Simulation summary

According to LAK, trigonal As4Ca3Cu2Mg2 in P-3m1 (remark: doubtful: it includes the strain energy of another functional's geometry) has a ΔE_f of -0.93 eV atom⁻¹.
At the HISS level, trigonal Au2CrO2 in P-3m1 (biaxial ε_∥ = -0.5%, (0001) plane) shows a volume per atom of 13.0 Å³/atom.
According to DFT (LDA), tetragonal AgAsLu2Se2 in I-4m2 (fixed AgIn2AsSe2 cell) has a calculated min. direct gap of 1.497 eV.
According to r2SCAN+D3(BJ), rhombohedral Ba2CuZn in R3m has an elastic Debye temperature θ_D of 107.0 K.
According to DFT (LDA), monoclinic Al2Au2SrZn in C2/m has a DOS near E_F (about ±0.4 eV) of 0.333 states/eV per atom.
At the DFT-PBEsol level, monoclinic AsGa3InSb3 in Cm (pressure: 3 GPa) (remark: without LO-TO splitting) shows an ω_max(Γ) of 190 1/cm.
According to DFT-HSE06, TiRhZn in C2/c (remark: without LO-TO splitting) has an ω_max(Γ) of 295 1/cm.
According to HISS, orthorhombic CoCuZr4 in Cmmm (remark: without LO-TO splitting) has an ω_max(Γ) of 234 1/cm.
At the DFT-PBEsol level, BaSr7Sn16 in Pm shows a calculated density of 5.907 g/cc, a nearest-neighbor distance averaged over all atoms of 3.104 angstrom, a length of lattice vector a of 9.185 angstrom, a lattice parameter b of 6.977 angstrom, a unit-cell parameter c of 11.63 angstrom and an interaxial angle β in the conventional cell of 90.90 degrees.
According to DFT-r2SCAN, hexagonal Cu2YZn3 in P6/mmm has a c-axis resistivity–mean free path product of 9.043 10⁻¹⁶ Ω m².
According to DFT-PBEsol, trigonal Al5As6In in P3m1 (remark: without LO-TO splitting) has an ω_max(Γ) of 377 1/cm.
At the DFT-HSE06 level, tetragonal AsOYZn in P4/nmm (remark: doubtful: it includes the strain energy of another functional's geometry) shows a ΔE_f of -2.01 eV atom⁻¹.
At the DFT-r2SCAN level, monoclinic GeSi7 in Cm (-2.4% (001) biaxial strain, out-of-plane dimension fixed) shows a calculated min. direct gap of 1.097 eV.
According to DFT-PBEsol, hexagonal zirconium monoxide (-0.8% uniaxial strain parallel to [1-100]) has a DOS near E_F (about ±0.2 eV) of 0.047 states/eV per atom, an elastic strain energy of 0.734 meV/atom and a uniaxial normal stress (compression negative) of -2.392 GPa.
According to r2SCAN+SOC, LaAu2ZnGe in I-4m2 has a volume per atom of 20.8 Å³/atom.
According to DFT-PBEsol, RbNaCdSnCl6 in R3 has a volume per atom of 28.2 Å³/atom.